First-principles data

compound  system  method  remark  IR band intensity per simulation cell (electric field along the surface normal) [km/mol]
α-cristobalite SiO2(101) with 4.9 single silanols per nm²  band of the skeletal bend at Hf bonded to three Cl and two O (mixed with the torsion of OH bonded to Si; Hf-O stretch of OH bonded to two Hf; one mode per cell) at the reacting site after the step Hf-O-H* + HfCl4 → Hf-O-HfCl3* + HCl (earlier: HfCl4 binds at O-H and loses Cl as HCl, then H2O replaces the grafted group's Cl with OH, releasing HCl (three times)), 1.6 nm² cell  r²SCAN+rVV10  not checked against measurements; the product may have lower forms  0.7